Relaxed structures from a DFT study of the reaction Rh(acac)(cod)* + O* → Rh(cod)* + CH3C(O)2CHC(CH3)O* on Rh(111) precovered with 7.6 O per nm²

They can include metastable forms and reference structures, such as a clean host or a free molecule. Learned potentials proposed many of the starting structures, and made any amorphous part.

A slab (O12Rh100), relaxed in rev-vdW-DF2 with the first 50 atoms held:
112
Lattice="13.4753 0 0 -6.7377 11.67 0 0 0 25" pbc="T T F"
Rh 0 1.556 6
Rh 2.695 1.556 6
Rh 5.39 1.556 6
Rh 8.085 1.556 6
Rh 10.78 1.556 6
Rh -1.347 3.89 6
Rh 1.348 3.89 6
Rh 4.043 3.89 6
Rh 6.738 3.89 6
Rh 9.433 3.89 6
Rh -2.695 6.224 6
Rh 0 6.224 6
Rh 2.695 6.224 6
Rh 5.39 6.224 6
Rh 8.085 6.224 6
Rh -4.043 8.558 6
Rh -1.347 8.558 6
Rh 1.348 8.558 6
Rh 4.043 8.558 6
Rh 6.738 8.558 6
Rh -5.39 10.892 6
Rh -2.695 10.892 6
Rh 0 10.892 6
Rh 2.695 10.892 6
Rh 5.39 10.892 6
Rh 1.348 0.778 8.2
Rh 4.043 0.778 8.2
Rh 6.738 0.778 8.2
Rh 9.433 0.778 8.2
Rh 12.128 0.778 8.2
Rh 0 3.112 8.2
Rh 2.695 3.112 8.2
Rh 5.39 3.112 8.2
Rh 8.085 3.112 8.2
Rh 10.78 3.112 8.2
Rh -1.347 5.446 8.2
Rh 1.348 5.446 8.2
Rh 4.043 5.446 8.2
Rh 6.738 5.446 8.2
Rh 9.433 5.446 8.2
Rh -2.695 7.78 8.2
Rh 0 7.78 8.2
Rh 2.695 7.78 8.2
Rh 5.39 7.78 8.2
Rh 8.085 7.78 8.2
Rh -4.043 10.114 8.2
Rh -1.347 10.114 8.2
Rh 1.348 10.114 8.2
Rh 4.043 10.114 8.2
Rh 6.738 10.114 8.2
Rh 4.048 2.337 10.326
Rh 1.341 2.35 10.349
Rh 5.392 4.675 10.346
Rh 4.029 6.999 10.345
Rh -5.38 9.33 10.346
Rh -4.038 11.668 10.335
Rh -1.341 11.661 10.349
Rh 1.359 11.664 10.341
Rh 10.771 0.003 10.359
Rh 13.465 0.011 10.364
Rh -1.354 2.349 10.368
Rh 6.751 2.34 10.351
Rh 9.434 2.342 10.377
Rh -2.684 4.676 10.402
Rh -0.012 4.675 10.405
Rh 2.675 4.669 10.367
Rh 8.107 4.679 10.396
Rh -4.025 6.994 10.373
Rh -1.345 6.991 10.402
Rh 1.341 7 10.391
Rh 6.748 6.996 10.358
Rh -2.69 9.315 10.39
Rh -0.004 9.335 10.375
Rh 2.693 9.334 10.373
Rh 5.376 9.331 10.393
Rh 0.091 1.513 12.54
Rh 2.749 1.535 12.508
Rh 5.366 1.571 12.494
Rh 4.083 3.823 12.5
Rh 6.693 3.872 12.524
Rh 5.413 6.169 12.537
Rh 6.746 8.611 12.523
Rh -2.702 10.941 12.513
Rh -5.364 10.954 12.516
Rh 10.763 1.52 12.587
Rh 8.024 1.585 12.568
Rh 2.794 6.172 12.624
Rh -1.334 8.647 12.648
Rh 1.357 8.623 12.59
Rh -0.049 10.943 12.574
Rh 5.466 10.89 12.555
Rh 1.428 3.837 12.66
Rh 9.369 3.838 12.654
Rh 7.995 6.237 12.666
Rh 4.107 8.537 12.679
Rh -4.094 8.649 12.662
Rh -1.342 3.822 12.868
Rh -2.722 6.25 12.858
Rh 0.071 6.252 12.878
Rh 2.72 10.911 12.856
O 11.029 0.021 13.887
O 7.893 0.128 13.867
O 0.145 2.896 13.891
O 10.649 2.976 13.903
O 1.548 5.38 13.908
O 9.256 5.378 13.888
O 4.214 6.909 13.874
O 7.945 7.881 13.871
O -2.72 7.986 13.886
O 0.047 7.968 13.904
O 2.713 9.226 13.9
O -1.328 5.441 13.976
